When tetragonal CaGaRh2Si [I4mm] is calculated with HSE06, the lowest optical phonon at the zone centre (negative if imaginary) is 158.0 cm⁻¹.
When tetragonal Al3CoTi2 [P4/mmm] is calculated with MACE-MPA-0 (machine-learned potential), the lowest optical phonon at the zone centre (negative if imaginary) is 143.8 cm⁻¹.
We ran vdW-DF2 on L21 AlMnRh2 and found that its lowest optical phonon at the zone centre (negative if imaginary) is 172.4 cm⁻¹.
We ran HSE06 on Ni4AgSb [C2/m] and found that its lowest optical phonon at the zone centre (negative if imaginary) is 29.04 cm⁻¹.
When tetragonal MoRuTaV [P4mm] (+0.5% (100) biaxial strain) is calculated with r2SCAN, the lowest optical phonon at the zone centre (negative if imaginary) is 125.9 cm⁻¹.
We ran optB88-vdW on NbIrSi [F-43m] and found that its lowest optical phonon at the zone centre (negative if imaginary) is 226.2 cm⁻¹.
We ran PET-OMat-S (machine-learned potential) on monoclinic AlAsPTl [Cc] and found that its lowest optical phonon at the zone centre (negative if imaginary) is 45.43 cm⁻¹.
We ran HSE06 on tetragonal Al3Ru2Ti [P4/mmm] and found that its lowest optical phonon at the zone centre (negative if imaginary) is 110.2 cm⁻¹.
We ran PBEsol on Sc2VZn [P4/mmm] (remark: not the ground state; doubtful) and found that its lowest optical phonon at the zone centre (negative if imaginary) is 138.8 cm⁻¹.
We ran MACE-MPA-0+D3(BJ) (machine-learned potential) on monoclinic Ag2S3TeTiZn [Cm] and found that its lowest optical phonon at the zone centre (negative if imaginary) is 47.66 cm⁻¹.
We ran rVV10 on orthorhombic MoNbS4 [Amm2] and found that its lowest optical phonon at the zone centre (negative if imaginary) is 144.7 cm⁻¹.
When trigonal N3TaW2 [P31m] is calculated with PBEsol, the lowest optical phonon at the zone centre (negative if imaginary) is -84.64 cm⁻¹.